Q: What does r2SCAN, from the optical spectrum give for AgPdAl2O4 [R-3m]?
A: The plasma energy of the free electrons is 2.78 eV.

Q: What does HSE06 give for CuB3S4 [C2/m]?
A: The computed band gap is 2.34 eV.

Task: estimate the r2SCAN result for LiHo2O3 [Immm].
Answer: shear modulus 107 GPa and Young's modulus 264 GPa

Task: estimate the Meep, on r2SCAN with the gap of VASP's r2SCAN result for Zn7InCrSn3ON11 [Pmn2_1] (gap: own, wavelength: 193, period: 100, width: 30, height: 150).
Answer: wire-grid extinction ratio at 193 nm 31.9 dB and wire-grid transmittance at 193 nm 28 %

Task: estimate the r2SCAN result for Sn2Ge [P4_2/ncm].
Answer: density 5.38 g/cm³, energy above competing phases 42 meV/atom and cohesive energy 3.42 eV/atom

Q: What does r2SCAN+rVV10 give for Hg13Cd2As8Cl12 [P2_1/c]?
A: The net magnetic moment is 0.00 μB per atom.

Q: What does r2SCAN give for the (110) face of A15 W3Si [Pm-3n]?
A: The surface energy is 2.66 J/m².

Q: What does strained cells' stresses (r2SCAN) give for half-Heusler ZrCoBi (temperature: 900, bands: hse06, carriers: holes, doping: 19)?
A: The longitudinal modulus, as AMSET was given it is 224 GPa.

Task: estimate the HSE06 with spin-orbit coupling where it matters result for LuCuZn2Te4 [R3m] (carriers: electrons).
Answer: mean electron effective mass 0.46 electron masses

Task: estimate the HSE06, on the structure from r2SCAN+D4, of the electrons alone, at long wavelengths result for GeTe [Cmc2_1].
Answer: birefringence in HSE06 1.167 and refractive index in HSE06 4.060
Measurements on GeTe (R3m) find a refractive index of 6.

Q: What does r2SCAN give for CsMoF4 [P2_1/c]?
A: The density is 4.55 g/cm³, the energy above competing phases is 29 meV/atom and the cohesive energy is 4.43 eV/atom.

Q: What does r2SCAN give for La2NbCo3Be12 [P6/mmm]?
A: The formation energy is -0.11 eV per atom.

Q: What does r2SCAN give for Rh4Pd6CdSi5 [Pm]?
A: The volume is 14.3 Å³ per atom.

Task: estimate the the Boltzmann equation for a metal (r2SCAN, scaled by Ziman's formula, with PBEsol's spin-orbit correction) result for CaPt2B [P6_222] (spin-orbit: if heavy).
Answer: phonon-limited resistivity at 77 K by Ziman's formula in r2SCAN, with any correction for spin-orbit coupling 11.42 μΩ cm

Task: estimate the r2SCAN result for the (211) face of PbPt6O8 [Pm-3].
Answer: surface energy 1.25 J/m²

Q: What does r2SCAN+rVV10 give for ordered Hg0.5Cd0.5AsP [C2]?
A: The shear modulus is 22 GPa and the Young's modulus is 57 GPa.

Q: What does HSE06 give for Al2S3 [R-3c]?
A: The computed least direct gap is 3.72 eV and the density is 2.91 g/cm³.
When it is measured, the density is 2.36 g/cm³ (γ). When Al2S3 (α, P61) is measured, the band gap is 4.1 eV (300 K).

Q: What does G₀W₀@r2SCAN give for LaMg2Bi2 [P-3m1]?
A: The lifetime of electrons at 2 eV by G0W0 is 1.3 fs, the inelastic mean free path of electrons at 2 eV by G0W0 is 0.5 nm, the inelastic mean free path of electrons at 5 eV by G0W0 is 0.7 nm, the lifetime of holes at 2 eV by G0W0 is 15.8 fs and the inelastic mean free path of holes at 2 eV by G0W0 is 6.9 nm.

Q: What does r2SCAN give for La2W3O12 [C2/c] (temperature: 300)?
A: The share of the heat-carrying phonons' scattering that is by four-phonon collisions at 300 K by the Boltzmann equation in r2SCAN is 10.0 % and the free path beyond which half of the heat is carried at 300 K by the Boltzmann equation in r2SCAN is 16.9 nm.

Task: estimate the HSE06 result for KMgHF2 [P-3m1].
Answer: computed least direct gap 6.42 eV

Q: What does Boltzmann transport at a constant relaxation time (r2SCAN's bands fitted to HSE06's, with spin-orbit coupling) give for ordered NaIn0.5Ga0.5Ge2 [Cc] (temperature: 600, bands: hse06, doping: 19)?
A: The Seebeck coefficient with 10¹⁹ electrons per cm³ at 600 K from the bands alone is -424 μV/K, the conductivity mass with 10¹⁹ electrons per cm³ at 600 K is 0.40 mₑ, the complexity factor with 10¹⁹ electrons per cm³ at 600 K is 6.2, the peak power factor with electrons at 600 K for 10 fs is 47.2 μW/(cm K²), the peak power factor with electrons at 600 K for 10 fs along the best axis is 54.8 μW/(cm K²) and the ratio of the best axis's peak power factor with electrons at 600 K to the worst axis's at that doping is 1.6.

Q: What does r2SCAN give for K2Zn3Sn2Sb6 [I-43m]?
A: The net magnetic moment is 0.00 μB per atom.

Q: What does phonons at Γ and the response to a field (r2SCAN+rVV10) give for Ag2ZnGeTe4 [I-4] (temperature: 600, bands: hse06, carriers: electrons, doping: 19)?
A: The static permittivity, as AMSET was given it is 13.7 and the polar phonon's effective energy is 19 meV.

Task: estimate the r2SCAN result for Cu2AuTaTe4 [P-42m].
Answer: bulk modulus 33 GPa